Calculated properties

DFT-PBE gives SrPbRu2O6 (I-42m) ((001) plane strained biaxially by +1%, remaining dimensions unchanged) a mean distance to the nearest neighbour of 2.133 Å, a shortest distance from Sr to its first shell of neighbours of 2.591 Å and a longest distance from Sr to its first shell of neighbours of 2.812 Å.
DFT-PBE gives Zr2HF (P-4m2) (at 6 GPa) a density of states within about 0.2 eV of the Fermi level of 0.425 states/eV per atom.